Simulation summary

r2SCAN+rVV10 predicts that cubic Au₃HfNaTe₄ (P-43m) has an average Na Bader charge of 0.83 e, an average Au Bader charge of -0.34 e, an average Hf Bader charge of 1.76 e and an average Te Bader charge of -0.39 e.

r²SCAN predicts that orthorhombic Cu₂Zn₉Zr₃ (Immm) has an average Zr Bader charge of 1.49 e, an average Cu Bader charge of -0.42 e and an average Zn Bader charge of -0.40 e.

r²SCAN predicts that monoclinic Ga₂MgPd₄ (Cc) has an average Mg Bader charge of 1.60 e, an average Pd Bader charge of -0.65 e and an average Ga Bader charge of 0.49 e.

r²SCAN predicts that Pd4Ag3Ga (I4/mmm) has an average Pd Bader charge of -0.23 e, an average Ag Bader charge of 0.09 e and an average Ga Bader charge of 0.64 e.

r2SCAN+rVV10 gives monoclinic Ag₃Ba₂S₆U (C2/m) an average Ag Bader charge of 0.38 e, an average Ba Bader charge of 1.48 e, an average U Bader charge of 2.14 e and an average S Bader charge of -1.04 e.

r2SCAN+rVV10 predicts that tetragonal CaHfSb (P4/nmm) has an average Ca Bader charge of 1.35 e, an average Hf Bader charge of 0.54 e and an average Sb Bader charge of -1.88 e.

r²SCAN gives hexagonal BaGeSn (P6₃/mmc) an average Ba Bader charge of 1.22 e, an average Sn Bader charge of -0.41 e and an average Ge Bader charge of -0.81 e.

r²SCAN predicts that monoclinic N₆Na₃Pa₂Ta (C2/m) has an average Na Bader charge of 0.85 e, an average Pa Bader charge of 2.51 e, an average Ta Bader charge of 2.55 e and an average N Bader charge of -1.69 e.

r²SCAN gives tetragonal Ag₂SiSnSr (I4mm) an average Sr Bader charge of 1.40 e, an average Ag Bader charge of -0.36 e, an average Sn Bader charge of -0.32 e and an average Si Bader charge of -0.36 e.

r2SCAN+rVV10 gives triclinic C₁₈H₂₀N₄O₄ (P1) an average C Bader charge of 0.26 e, an average H Bader charge of 0.13 e, an average O Bader charge of -0.89 e and an average N Bader charge of -0.90 e.

r²SCAN predicts that cubic CoGaRuSi (F-43m) has an average Co Bader charge of -0.16 e, an average Ru Bader charge of -0.95 e, an average Ga Bader charge of 0.60 e and an average Si Bader charge of 0.51 e.

r²SCAN predicts that tetragonal FeMoTa₄ (P4/mmm) has an average Ta Bader charge of 0.35 e, an average Mo Bader charge of -0.58 e and an average Fe Bader charge of -0.80 e.

r²SCAN gives monoclinic Nb₄Pd₄Pt₃ (C2/m) an average Nb Bader charge of 1.25 e, an average Pd Bader charge of -0.51 e and an average Pt Bader charge of -0.99 e.

r2SCAN+U predicts that tetragonal CuO₁₂Ru₃Sr₄ (I4/mmm) has an average Sr Bader charge of 1.65 e, an average Cu Bader charge of 1.35 e, an average Ru Bader charge of 2.02 e and an average O Bader charge of -1.17 e.

r²SCAN predicts that Zr3Ni6Si2 (Im-3m) has an average Zr Bader charge of 1.41 e, an average Ni Bader charge of -0.57 e and an average Si Bader charge of -0.41 e.

r2SCAN+rVV10 gives trigonal Bi₂Cl₉Tl₃ (P321) an average Tl Bader charge of 0.80 e, an average Bi Bader charge of 1.73 e and an average Cl Bader charge of -0.65 e.

r²SCAN predicts that La2Rh4IrB4 (Fmmm) has an average La Bader charge of 1.57 e, an average Rh Bader charge of -0.44 e, an average Ir Bader charge of -0.85 e and an average B Bader charge of -0.13 e.

r2SCAN+rVV10 predicts that monoclinic BiInPSr₂ (P2₁/m) has an average Sr Bader charge of 1.42 e, an average In Bader charge of 0.03 e, an average Bi Bader charge of -1.17 e and an average P Bader charge of -1.70 e.

r²SCAN predicts that Nb2Co2Al (P4/mbm) has an average Nb Bader charge of 1.00 e, an average Co Bader charge of -1.33 e and an average Al Bader charge of 0.68 e.

r2SCAN+rVV10 gives orthorhombic AgRb₂TaTe₄ (Fddd) an average Rb Bader charge of 0.81 e, an average Ag Bader charge of 0.05 e, an average Ta Bader charge of 1.40 e and an average Te Bader charge of -0.77 e.

r²SCAN gives tetragonal Ge₂Nb₅Sn (I4/mcm) an average Nb Bader charge of 0.70 e, an average Sn Bader charge of -1.15 e and an average Ge Bader charge of -1.18 e.

r2SCAN+rVV10 predicts that Cs2Ag2ZrS4 (C222) has an average Cs Bader charge of 0.81 e, an average Ag Bader charge of 0.30 e, an average Zr Bader charge of 1.97 e and an average S Bader charge of -1.05 e.

r2SCAN+rVV10 predicts that triclinic C₂₆H₂₂N₄O₆ (P-1) has an average C Bader charge of 0.29 e, an average H Bader charge of 0.23 e, an average O Bader charge of -1.22 e and an average N Bader charge of -1.32 e.

r²SCAN gives monoclinic Au₆InZn₂ (C2/m) an average Au Bader charge of -0.36 e, an average Zn Bader charge of 0.65 e and an average In Bader charge of 0.87 e.